Computed values

Crystal, Symmetry, Functional, Result
BiP₂O₆, Cmcm, r2SCAN meta-GGA, reflectance at 450 nm 10 %; reflectance at 550 nm 8 %; reflectance at 633 nm 7 %; reflectance at 650 nm 7 %
cesium thallium oxide (CsTlO), C2/m, r²SCAN+rVV10, electron DOS mass m_de 0.65 mₑ; CB effective density of states at 300 K 1.3e+19 cm^-3; energy separation between the two lowest conduction bands 1.05 eV; hole effective mass 1.5 mₑ; hole density-of-states effective mass 4.6 mₑ; N_v at 300 K 2.5e+20 cm^-3
manganese copper arsenide (MnCuAs), Pnma, r2SCAN meta-GGA, magnitude of the Cu quadrupole coupling constant 2.86 MHz; highest nuclear quadrupole resonance frequency of copper 1.45 MHz; main component V_zz of the EFG tensor at As 4.82 ×10²¹ V/m²; EFG asymmetry parameter η at the As site 0.53; magnitude of the As quadrupole coupling constant 36.2 MHz; highest nuclear quadrupole resonance frequency of arsenic 18.9 MHz
LaAlGe₂O₇, P2₁/c, r²SCAN+SOC, magnitude of the valence-band spin splitting 0.00 meV; coefficient α of the SOC-induced valence-band spin splitting 0.00 eV Å; magnitude of the conduction-band spin splitting 0.00 meV; coefficient α of the linear-in-k spin splitting in the conduction band 0.00 eV Å
C₁₃H₆O₄S₅, Cm, r²SCAN+rVV10 shifted to the HSE06 gap, n(0) 2.05; optical dielectric constant 4.21; 589 nm refractive index 2.21; optical anisotropy Δn in the long-wavelength limit 0.594; 589 nm birefringence 0.758; Abbe's number 5.8
cesium rubidium uranium oxide (CsRb₂U₂O₇), Cmcm, r²SCAN+U, net spin moment 0.08 μB per atom
Li4InF7, F-43m, r2SCAN meta-GGA, main component V_zz of the EFG tensor at Li 0.032 ×10²¹ V/m²; EFG asymmetry parameter η at the Li site 0.00; magnitude of the Li quadrupole coupling constant 0.031 MHz; highest nuclear quadrupole resonance frequency of lithium 0.016 MHz; main component V_zz of the EFG tensor at In 0.00 ×10²¹ V/m²
VCrIrPt intermetallic, Pmmm, r2SCAN meta-GGA, V 3d partial density of states at the Fermi level per eV per V atom 1.08; Cr 3d partial density of states at the Fermi level per eV per Cr atom 0.82; Ir 5d partial density of states at the Fermi level per eV per Ir atom 0.51; Pt 5d partial density of states at the Fermi level per eV per Pt atom 0.22
Mg3Ir3Cu2B, P-62m, r2SCAN meta-GGA, L* (CIELAB colour) 75; redness (a*) 0.00; CIELAB b* 2; chroma in the CIE L*a*b* colour space 2
Mn₅Pt₆Al intermetallic, Cmmm, r2SCAN meta-GGA, mean Mn Bader volume 10.2 Å3; mean Pt Bader volume 20.1 Å3; mean Al Bader volume 5.4 Å3
orthorhombic VPO₄, Cmcm, r²SCAN+U, 44 component of the elastic stiffness tensor in Voigt notation 102 GPa; 55 component of the elastic stiffness tensor in Voigt notation 56.2 GPa; 66 component of the elastic stiffness tensor in Voigt notation 64.4 GPa
thallium scandium chromium selenide (Tl₃Sc₂CrSe₆), C2/m, r²SCAN+rVV10, formation energy from the elements -1.19 eV/atom